DFT results

| crystal | symmetry | case | method | remark | relative energy E_rel (reference: C2/m structure) [meV/atom] |
|---|---|---|---|---|---|
| ferroelectric LiNbO3 | R3c | started as R3c | WC | doubtful: it includes the strain energy of another functional's geometry | -47.13 |
| TiMo | Pm-3m | - | PET-OMat-S (machine-learned potential) | - | -107.7 |
| post-perovskite Ga2O3 | - | - | r2SCAN+D3(BJ) | doubtful: it includes the strain energy of another functional's geometry | 212.4 |
| TiO | P63/mmc | - | DFT (r2SCAN) | doubtful: it includes the strain energy of another functional's geometry | 51.84 |
| HfO2 | P42/nmc | - | AM05 | doubtful: it includes the strain energy of another functional's geometry | -14.17 |
| NbTi3O8 | P2/m | - | MACE-MPA-0 (machine-learned potential) | - | -3.96 |
| InSn | R-3m | - | revPBE | doubtful: it includes the strain energy of another functional's geometry | 1.41 |
| rhombohedral Ba2BiTaO6 | - | - | BLYP | - | 0.96 |
| CuIn3 | Pm-3m | - | optB88-vdW | doubtful: it includes the strain energy of another functional's geometry | 95.75 |
| BiI | Fm-3m | - | r2SCAN+D3(BJ) | doubtful: it includes the strain energy of another functional's geometry | 664.5 |
| CdSnO3 | Pnma | - | DFT-PBE | doubtful: it includes the strain energy of another functional's geometry | -47.24 |
| Se | P3121 | - | MACE-MPA-0 (machine-learned potential) | doubtful: it includes the strain energy of another functional's geometry | -103.9 |
| LuInO3 | Pnma | - | SevenNet-0 (machine-learned potential) | - | 8.08 |
| Ta2O5 | C2/m | started as C2 | SevenNet-l3i5 (machine-learned potential) | - | 0.00 |
| CoFe | R-3m | - | DFT (r2SCAN) | doubtful: it includes the strain energy of another functional's geometry | 170.4 |
| PdNi | Pm-3m | - | DFT (LDA) | doubtful: it includes the strain energy of another functional's geometry | 53.02 |
| MgZnO2 | R-3m | - | DFT-PBE | doubtful: it includes the strain energy of another functional's geometry | 2.91 |
| Li2FeCoO4 | I-4m2 | - | PET-OMat-S (machine-learned potential) | - | 43.95 |
| ZrTiN2 | R-3m | - | LAK | doubtful: it includes the strain energy of another functional's geometry | -4.30 |
| BiFeO3 | R3m | - | DFT-PBE | doubtful: it includes the strain energy of another functional's geometry | 17.60 |
| NaIn | R-3m | - | DFT-PBEsol | doubtful: it includes the strain energy of another functional's geometry | 33.56 |
| ScGaO3 | Pnma | - | DFT (r2SCAN) | - | -41.31 |
| B20 CoGe | P213 | - | PW91 | doubtful: it includes the strain energy of another functional's geometry | 20.69 |
| HfZrO4 | I41/a | - | DFT-PBE | - | -34.14 |
| CaCl2-type VO2 | - | - | SCAN | doubtful: it includes the strain energy of another functional's geometry | 2.07 |
| Mn2P2O7 | P21/c | - | MACE-MPA-0 (machine-learned potential) | not the ground state | 2.54 |
| fluorite-type Al2Cu | Fm-3m | - | EAM (force field) | - | 290.4 |
| hexagonal ZnTiO3 | - | - | LAK | doubtful: it includes the strain energy of another functional's geometry | -94.33 |
| TaAl | Pm-3m | - | LAK | doubtful: it includes the strain energy of another functional's geometry | 219.7 |
| TiNbN2 | P4/mmm | - | DFT-PBE | doubtful: it includes the strain energy of another functional's geometry | 9.72 |
| M-YTaO4 | - | - | MACE-MPA-0+D3(BJ) (machine-learned potential) | - | -98.36 |
| rhombohedral BaBiO3 | - | - | DFT-PBEsol | - | 1.77 |